{"compound": "tetragonal Al6RhBa", "space_group": "P4/mmm, no. 123", "system": "neutral Rh_Al defect (next to 5 Al), 32 atoms/cell", "method": "optPBE-vdW", "DOS within ~0.4 eV of E_F [states/eV per atom]": 0.459}
{"compound": "tetragonal Ni5MnSe8", "space_group": "I-4m2, no. 119", "system": "Cu_Ni defect (6-fold site), 1 out of 10", "method": "r2SCAN", "remark": "doubtful", "DOS within ~0.4 eV of E_F [states/eV per atom]": 0.536, "spin polarization P close to the Fermi level [%]": -31.21, "net magnetic moment of the simulation cell (spin only) [μ_B]": 3.992, "max. atomic spin moment m_s [μ_B]": 3.836}
{"compound": "Ta8Ir", "space_group": "I4/mmm", "method": "PBEsol", "mean atomic volume [Å³ per atom]": 17}
{"compound": "trigonal VCrTlI6(11-20)", "space_group": "P312, no. 149", "system": "slab thickness = 10.6 Å", "method": "TASK", "net magnetization [μB/atom]": 0.7}
{"compound": "trigonal GaNi4Zr2Sb(10-10)", "space_group": "P-3m1, no. 164", "system": "slab thickness = 7.1 Å", "method": "MACE-MPA-0 (machine-learned potential)", "surface energy σ [J m⁻²]": 1.9}
{"compound": "Mg5Rh2Pt", "space_group": "Pbam", "system": "neutral Rh-on-Pt antisite, 32-atom cell", "method": "HSE06", "DOS within ~0.4 eV of E_F [states/eV per atom]": 0.291}
{"compound": "rhombohedral AuMn2N(11-20)", "space_group": "R-3m, no. 166", "system": "slab thickness = 5.7 Å", "method": "PBEsol", "net magnetization [μB/atom]": 1.3}
{"compound": "orthorhombic MnTiSb", "space_group": "Pnma, no. 62", "method": "PET-OMat-S (machine-learned potential)", "mean atomic volume [Å³ per atom]": 17}
{"compound": "triclinic CdLiAgSiSeS3", "space_group": "P1, no. 1", "method": "PET-OMAD-S+D3(BJ) (machine-learned potential)", "heat of formation [eV per atom]": -0.7}
{"compound": "TaGeSb", "system": "(100) film, about 7 Å thick, orientation given in the ordered crystal's axes, with niobium in place of the outermost tantalum", "method": "LDA", "DOS within ~0.2 eV of E_F [states/eV per atom]": 0.813}
{"compound": "orthorhombic palladium monosilicide", "system": "As_Pd defect, 1 out of 16", "method": "BEEF-vdW", "DOS within ~0.4 eV of E_F [states/eV per atom]": 0.322}
{"compound": "CaY3Bi4", "space_group": "P2/c", "system": "(110) surface, 11.2 Å film", "method": "HSEsol", "calculated band gap E_g [eV]": 0.0}
{"compound": "tetragonal MgB2S4(100)", "space_group": "I4/m, no. 87", "system": "slab thickness = 13.5 Å", "method": "r2SCAN+D3(BJ)-ATM", "calculated band gap E_g [eV]": 2.5}
{"compound": "monoclinic Nb2Te3(010)", "space_group": "P2_1/m, no. 11", "system": "slab thickness = 8.9 Å", "method": "HISS", "remark": "doubtful: it includes the strain energy of another functional's geometry", "surface energy σ [J m⁻²]": 0.7}
{"compound": "Sr2P", "space_group": "R-3m", "method": "r2SCAN+rVV10", "calculated band gap E_g [eV]": 0.0}
{"compound": "Y3Ag3Ga8", "space_group": "C2/m", "system": "La substituting for Y (17-fold site), 1 in 6", "method": "PET-MAD-S 1.6 (machine-learned potential)", "substitution energy E_sub [eV]": 0.0}
{"compound": "rhombohedral SnCdSc2O6", "space_group": "R3, no. 146", "system": "Ti_Sc defect (site 2 of 2), 1 out of 8", "method": "r2SCAN+D3(BJ)", "substitution energy E_sub [eV]": 2.4}
{"compound": "tetragonal ZrBa6O8", "space_group": "I4/mmm, no. 139", "system": "K_Ba defect, 1 out of 12", "method": "PBEsol", "remark": "doubtful: the moment doesn't fit the electron count, so bands are partly filled on this k-mesh", "net magnetic moment of the simulation cell (spin only) [μ_B]": 0.532, "max. atomic spin moment m_s [μ_B]": 0.048}
{"compound": "Fe3RuZn12", "space_group": "Amm2", "method": "r2SCAN", "remark": "not the ground state", "DOS within ~0.4 eV of E_F [states/eV per atom]": 0.397, "spin polarization P close to the Fermi level [%]": -32.74, "max. atomic spin moment m_s [μ_B]": 2.441}
{"compound": "tetragonal VCu3S4", "space_group": "I-42m, no. 121", "system": "Mo_V defect, 1 out of 4", "method": "LDA", "remark": "doubtful: it includes the strain energy of another functional's geometry", "substitution energy E_sub [eV]": 1.3}
{"compound": "Ni2CuSb", "system": "(110) film, about 10 Å thick, with Au for the outermost Cu", "method": "PBEsol", "vacuum work function [eV]": 4.8}
{"compound": "Ti2C (dititanium carbide)", "system": "(100) film, ca. 10 Å thick, outermost titanium exchanged for tantalum", "method": "HSE06", "vacuum work function [eV]": 3.5}
{"compound": "pyrite-type rhodium(IV) oxide", "method": "PBEsol", "mean atomic volume [Å³ per atom]": 9}
{"compound": "tetragonal ordered In0.8Ga0.2As(100)", "space_group": "I-4, no. 82", "system": "slab thickness = 4.7 Å", "method": "PBEsol", "remark": "doubtful", "vacuum work function [eV]": 4.2}
{"compound": "monoclinic PbK2SeTe(010)", "space_group": "P2_1/m, no. 11", "system": "slab thickness = 9.0 Å", "method": "PET-MAD-S 1.6 (machine-learned potential)", "surface energy σ [J m⁻²]": 0.2}
{"compound": "orthorhombic ordered CdSe0.5Te0.5", "space_group": "Pmc2_1, no. 26", "system": "Sb_Se defect, 1 out of 8", "method": "HSE06", "calculated HOMO-LUMO gap [eV]": 0.531, "net magnetic moment of the simulation cell (spin only) [μ_B]": 1, "max. atomic spin moment m_s [μ_B]": 0.316}
{"compound": "cubic TiCa6O8", "space_group": "Fm-3m, no. 225", "method": "LAK", "remark": "doubtful: it includes the strain energy of another functional's geometry", "heat of formation [eV per atom]": -3.3}
{"compound": "orthorhombic Ag3Ti3Hf3Hg2Mg", "space_group": "Cmm2, no. 35", "method": "PBEsol", "speed of sound (longitudinal, polycrystalline) [km/s]": 3.977, "transverse acoustic velocity v_T in polycrystalline form [km/s]": 2.056, "Debye temperature from elastic wave velocities [K]": 258.5}
{"compound": "CaPS3", "system": "neutral Ca vacancy in a sheet, 40-atom cell", "method": "PBEsol+D3", "EA [eV]": 6.7}
{"compound": "rhombohedral Co6Nb4Ta3(10-11)", "space_group": "R-3m, no. 166", "system": "slab thickness = 4.2 Å", "method": "r2SCAN", "net magnetization [μB/atom]": 0.6}
{"compound": "orthorhombic InMg2Ca8", "space_group": "Imm2, no. 44", "method": "HSE06", "calculated band gap E_g [eV]": 0.0}
{"compound": "Sr2AgGe2", "space_group": "C2/m", "system": "neutral C interstitial, 30-atom cell, from the pure elements", "method": "r2SCAN", "remark": "doubtful: it includes the strain energy of another functional's geometry", "E_form [eV]": 2.0}